Simulation summary

- orthorhombic Lu$_{2}$S$_{2}$Se [#71]: SCAN theoretical band-gap energy 2.15 eV
- wurtzite ZnS [P63mc], +2.25% shear strain between [0001] and [1-100]: HSE theoretical minimum direct energy gap 3.429 eV; vs measured: unstrained ZnS (2H, P63mc): band gap = 3.91 eV (2 K, gap at Gamma)